[vdW-DF3-opt1] Ag3NbS2TeSe (Cm) (remark: doubtful): CBM effective mass = 1.15 m_e
[hybrid DFT (HSE06)] Al5 In1 P6 (No. 146) (remark: without LO-TO splitting): ω_max(Γ) = 448 1/cm
[PET-MAD-S 1.6 (machine-learned potential)] SnGe3Si6 (Imm2), -1.5% biaxial strain in the (100) plane: elastic strain energy = 4.864 meV/atom, average in-plane stress (tensile positive) = -2.417 GPa
[DFT-PBEsol] Ag2 Ge1 Mg1 Se2 Te2 (No. 5): frequency of the lowest Γ-point optical mode (negative values denote imaginary frequencies) = 29.77 1/cm
[DFT (r2SCAN)] CaAg2Ga4 (I4/mmm): theoretical density = 6.653 g/cm^3, mean nearest-neighbor separation = 2.748 angstrom, lattice parameter a = 7.067 angstrom, cell length c = 5.344 angstrom, average of the 10 shortest interatomic distances from the Ag site = 2.850 angstrom
[SevenNet-0 (machine-learned potential)] Be2 Cd3 Te6 Zn1 (No. 1): incompressibility = 40 GPa
[hybrid DFT (HSE06)] Mg1 Pb2 S5 Zn2 (No. 160): theoretical smallest direct gap = 1.927 eV, hole conductivity effective mass (directional harmonic mean) = 0.381 m_e
[DD-RSH-CAM] Li2H4O2BrI (Pmm2), +0.5% uniaxial strain along [001]: theoretical energy gap = 6.46 eV
[PBEsol on HSE06 bands+SOC] hexagonal BN: μh in the basal plane at 300 K = 116.1 cm² V⁻¹ s⁻¹, 300 K hole mobility along the crystallographic c axis = 23.74 cm² V⁻¹ s⁻¹, hole mobility parallel to the applied stress at 300 K = 116.1 cm² V⁻¹ s⁻¹, average μh normal to the stress axis at 300 K = 69.90 cm² V⁻¹ s⁻¹ [expt.: hole mobility 20 cm²/(V s) (hexagonal (h-BN))]
[DFT-PBEsol] As1 B5 P1 Sb3 (No. 160), +0.75% biaxial strain in the (10-10) plane: mean atomic volume = 15.9 A^3/atom
[DFT-PBEsol] Al2GeO5 (Cmcm): mean atomic volume = 10.0 A^3/atom
[PET-OMAD-S (machine-learned potential)] Pb2 S1 Se2 Sn1 (No. 164): GH = 22.94 GPa, modulus of elasticity (Hill average) = 59.60 GPa, second-order elastic constant C11 = 80.14 GPa, second-order elastic constant C12 = 26.26 GPa, second-order elastic constant C13 = 42.42 GPa, second-order elastic constant C33 = 63.11 GPa
[HSE12s] B2 Eu1 (No. 139) (remark: not the ground state): mean atomic volume = 17.1 A^3/atom
[DFT-PBEsol] Ca4 S1 Se4 Sr2 Te1 (No. 5): low-frequency dielectric constant = 12.5
[DD-PBE0+SOC] Al2 B1 Ga3 P6 (No. 25): theoretical energy gap = 1.40 eV
[r2SCAN+SOC] ordered GeS₀.₈Se₀.₂ (No. 139) (remark: doubtful: it includes the strain energy of another functional's geometry): formation enthalpy = -0.15 eV atom⁻¹